FeCo7 (Fmmm)
functional: DFT (r2SCAN)
electric field gradient Vzz at Fe: -0.59 ×10²¹ V/m²
asymmetry parameter η of the Fe EFG tensor: 0.53